Calculated properties

| Compound | Space group | System | Theory | Remark | Principal ²⁵Mg hyperfine value (smallest in size) [MHz] | Principal ²⁵Mg hyperfine value (middle in size) [MHz] | Principal ²⁵Mg hyperfine value (largest in size) [MHz] |
|---|---|---|---|---|---|---|---|
| periclase (magnesia) | - | sodium substitutional on magnesium next to a nitrogen substitutional on oxygen, charge +1, spin 1/2, about Cs symmetry, nucleus: Mg with 5 O at 1.92 to 2.17 Å and 1 N at 1.96 Å, 1.96 Å from the atom with the most spin | DFT-HSE06 | this charge is never the stable one; the isotropic part lacks core polarization | 1.90 | 2.75 | 2.82 |
| alpha-quartz silicon dioxide | No. 154 | magnesium substitutional on silicon next to a gallium substitutional on silicon, charge 0, spin 1/2, about C1 symmetry, nucleus: Mg with 4 O at 1.83 to 2.27 Å, part of the defect, 2.13 Å from the atom with the most spin | DFT-HSE06 | the isotropic part lacks core polarization | 1.31 | 2.02 | 2.07 |